Within DFT (r2SCAN), hexagonal BaPt5 (P6/mmm) is found to have a flat-surface solar absorptance of 35 %, a −ε′/ε″ (250 nm) of 0.12, a reflectance R at λ = 250 nm of 38 %, a daylight transmittance at a film thickness of 10 nm of 19 %, a reflectance difference between polarizations at 250 nm of 2 points and a middle principal plasma frequency normalised by the highest of 0.80. Within DFT (r2SCAN), tetragonal Li3Cu6Cl5 (P4/mmm) is found to have a flat-surface solar absorptance of 69 % and a middle principal plasma frequency normalised by the highest of 1. L21 ScPd2Ga was studied in DFT (r2SCAN), where its flat-surface solar absorptance equals 40 %, its −ε′/ε″ (633 nm) equals 0.81, its reflectance R at λ = 633 nm equals 58 %, its daylight transmittance at a film thickness of 10 nm equals 55 %, its reflectance difference between polarizations at 633 nm equals 0 points and its middle principal plasma frequency normalised by the highest equals 1. KMg3Pt2 (P6/mmm) was studied in r2SCAN+rVV10, where its flat-surface solar absorptance equals 34 % and its mean absorption cross section per unit volume of a small sphere in water at wavelengths from 400 to 700 nm equals 34.5 μm² per μm³. AcBiTe (I4/mmm) was studied in DFT (r2SCAN), where its flat-surface solar absorptance equals 52 %, its −ε′/ε″ (633 nm) equals 0.00, its reflectance R at λ = 633 nm equals 34 % and its daylight transmittance at a film thickness of 10 nm equals 71 %. Within DFT (r2SCAN), hexagonal BaNiP (P-6m2) is found to have a flat-surface solar absorptance of 49 %, a −ε′/ε″ (633 nm) of 0.15, a reflectance R at λ = 633 nm of 56 %, a daylight transmittance at a film thickness of 10 nm of 58 % and a reflectance difference between polarizations at 633 nm of 35 points. hexagonal Mg3PdAl5 (P-62m) was studied in DFT (r2SCAN), where its flat-surface solar absorptance equals 28 %, its −ε′/ε″ (532 nm) equals 0.65, its reflectance R at λ = 532 nm equals 74 % and its daylight transmittance at a film thickness of 10 nm equals 9 %. Within r2SCAN+rVV10, rhombohedral In4Sn (R-3m) is found to have a flat-surface solar absorptance of 9 %, a −ε′/ε″ (633 nm) of 2.75, a reflectance R at λ = 633 nm of 91 %, a daylight transmittance at a film thickness of 10 nm of 13 %, a reflectance difference between polarizations at 633 nm of 3 points and an avg. imaginary dielectric constant from band-to-band transitions (800–2500 nm) of 94.3. orthorhombic YCuSi2 (Cmcm) was studied in DFT (r2SCAN), where its flat-surface solar absorptance equals 40 %, its −ε′/ε″ (633 nm) equals 0.00 and its reflectance R at λ = 633 nm equals 57 %. orthorhombic CaPtSb (Pnma) was studied in DFT (r2SCAN), where its flat-surface solar absorptance equals 53 %, its −ε′/ε″ (555 nm) equals 0.00, its reflectance R at λ = 555 nm equals 35 %, its daylight transmittance at a film thickness of 10 nm equals 38 % and its reflectance difference between polarizations at 555 nm equals 11 points. tetragonal Ca2AuIn (P4/mmm) was studied in DFT (r2SCAN), where its flat-surface solar absorptance equals 30 %, its −ε′/ε″ (555 nm) equals 1.18, its reflectance R at λ = 555 nm equals 66 %, its daylight transmittance at a film thickness of 10 nm equals 50 % and its reflectance difference between polarizations at 555 nm equals 11 points. Zr2B (R-3m) was studied in DFT (r2SCAN), where its flat-surface solar absorptance equals 41 %, its −ε′/ε″ (633 nm) equals 0.10, its reflectance R at λ = 633 nm equals 61 %, its reflectance difference between polarizations at 633 nm equals 10 points and its middle principal plasma frequency normalised by the highest equals 1. Within DFT (r2SCAN), cubic CuAl (Pm-3m) is found to have a flat-surface solar absorptance of 24 %, a −ε′/ε″ (800 nm) of 0.36, a reflectance R at λ = 800 nm of 73 %, a daylight transmittance at a film thickness of 10 nm of 10 % and a reflectance difference between polarizations at 800 nm of 0 points. trigonal Zr2BCl2 (P-3m1) was studied in DFT (r2SCAN), where its flat-surface solar absorptance equals 62 %, its −ε′/ε″ (633 nm) equals 0.00, its reflectance R at λ = 633 nm equals 37 % and its daylight transmittance at a film thickness of 10 nm equals 71 %. Within DFT (r2SCAN), orthorhombic Li7Ge2 (Cmmm) is found to have a flat-surface solar absorptance of 53 %, a −ε′/ε″ (555 nm) of 0.00, a reflectance R at λ = 555 nm of 52 %, a daylight transmittance at a film thickness of 10 nm of 22 %, a reflectance difference between polarizations at 555 nm of 12 points and a middle principal plasma frequency normalised by the highest of 0.57. Within DFT (r2SCAN), Pd2Sn (Pnma) is found to have a flat-surface solar absorptance of 39 %, a −ε′/ε″ (633 nm) of 0.46, a reflectance R at λ = 633 nm of 59 % and a daylight transmittance at a film thickness of 10 nm of 34 %.